Computed values

r2SCAN+rVV10 run on Tl2HgTe4 (I-42d, no. 122) finished: electronic density of states at the Fermi level N(EF) = 0.022 per eV per atom
r2SCAN meta-GGA run on Ti2ReFe (Fm-3m, no. 225) finished: electronic density of states at the Fermi level N(EF) = 0.53 per eV per atom
r2SCAN+rVV10 run on KPtTl2 (R-3m, no. 166) finished: electronic density of states at the Fermi level N(EF) = 0.322 per eV per atom
r2SCAN meta-GGA run on Zr3Pd2CuGa3 (P-62m) finished: electronic density of states at the Fermi level N(EF) = 0.54 per eV per atom